Computed values

Crystal, Space group, System, Method, Remark, "Formation energy (charge -1, Fermi level at VBM) [eV]", Defect formation energy E^f for a mid-gap Fermi level [eV]
MgZn7Se8, F-43m, "Si on Se's site, an ordered alloy, on the 16e site with 4 Zn neighbours at a mean 2.47 Å, in the growth that favours it most, with chemical potentials relative to the elements of 0 eV for Si and -1.7 eV for Se", r2SCAN with HSE06 band edges + a polaron self-interaction correction, not checked against measurements, 3.87, 2.62